Simulation summary

Crystal & Space group & System & Functional & Remark & Result \\
\hline
InAsTe$_3$ & P2$_1$/m, no. 11 & - & HSE06 & - & calculated E$_{gap}$ 0.10 eV \\
WNbB$_3$ & Cmcm, no. 63 & - & r2SCAN & - & bulk modulus B$_0$ 323 GPa \\
La$_2$Sr$_2$O$_5$ & Cmce, no. 64 & - & DD-RSH-CAM with spin-orbit coupling & - & offset of the lowest direct gap above the band gap calculated with DD-RSH-CAM 0.02 eV \\
RbMg4Bi3 & P4/mmm & - & r2SCAN+rVV10 & - & formation energy per atom -0.47 eV atom⁻¹ \\
SnGe4Te4Se & R3m & temperature: 300 & PBEsol & - & lattice thermal conductivity along the most conductive direction at room temperature from the Boltzmann transport equation with PBEsol 2.47 W/m-K; κ$_l$,avg (300 K, isotopically pure, BTE, PBEsol) 2.33 W/m-K; four-phonon scattering fraction for heat-carrying phonons at room temperature (BTE, PBEsol) 17.0 %; phonon mean free path at 50% cumulative lattice thermal conductivity at room temperature (BTE, PBEsol) 8.7 nm; phonon thermal conductivity in the a direction at room temperature from the BTE with PBEsol force constants 2.47 W/m-K; b-axis lattice thermal conductivity κ$_{lat}$ at room temperature (PBEsol, phonon BTE) 2.47 W/m-K \\
Ga2TeS2 & I41md & (211) surface & r2SCAN+rVV10 & may be polar & surface formation energy 0.71 J/m² \\
Ag$_7$Cu & P4/mmm, no. 123 & - & r2SCAN+rVV10 & - & formation energy per atom 0.03 eV atom⁻¹ \\
TaIBr$_4$ & Pmmn, no. 59 & - & HSEsol & - & total magnetic moment per atom 0.00 Bohr magnetons per atom \\
BiCa$_4$I$_5$ & C2/m, no. 12 & - & r2SCAN & - & r2SCAN phonon thermal conductivity in the a direction at room temperature from Boltzmann transport theory 0.84 W/m-K; κ$_L$ along b at room temperature (r2SCAN, phonon BTE) 1.59 W/m-K; r2SCAN BTE lattice thermal conductivity along c at room temperature 0.58 W/m-K; r2SCAN BTE mean free path Λ$_{50}$ at 50% thermal conductivity accumulation at room temperature 14.2 nm; isotopically pure average lattice thermal conductivity at room temperature (r2SCAN, BTE) 0.99 W/m-K; Γ$_{4ph}$/Γ$_{total}$ of heat-carrying phonons at room temperature (r2SCAN, BTE) 15.1 % \\
rock-salt CaS & Fm-3m, no. 225 & - & r2SCAN & - & κ$_L$ along the highest-κ direction at room temperature (r2SCAN, BTE) 27.07 W/m-K \\
GaNiSc$_2$Si$_5$ & Amm2, no. 38 & - & r2SCAN & - & mass density 4.10 g cm⁻³; energy relative to competing phases 112 meV per atom; cohesive energy 4.77 eV atom⁻¹; total DOS at the Fermi energy 0.38 per eV per atom \\
Mg$_2$Rb$_2$Te$_3$ & Pnma, no. 62 & - & r2SCAN+rVV10 & - & mass density 3.92 g cm⁻³; energy relative to competing phases 124 meV per atom; cohesive energy 2.91 eV atom⁻¹ \\